First-principles data

Compound  System  Method  Al Bader charge q (ground state) [e]  Change in Al Bader charge relative to the perfect crystal [e]
α-Al2O3  zirconium dopant on an aluminum site, charge +1, atom: Al with 6 O at 1.81 to 2.01 Å, 2.9 Å from the defect  r2SCAN  2.51  0.00